Calculated properties

## O vacancy decorated with 2 H atoms near the amorphous SiO2/amorphous InGaZnO4 interface, 2.2 Å into the a-InGaZnO4 from interface 1
HISS results
remark: one site in one model; one charge is only metastable; the glass itself may hold the carrier; the passivant doesn't stay bonded at the defect; includes a wider rearrangement of the stack; an unsure charge correction; the same calculation in HSE06 missed its lab check
thermodynamic transition level ε(+4/+2) relative to the valence band maximum of amorphous InGaZnO4: 3.60 eV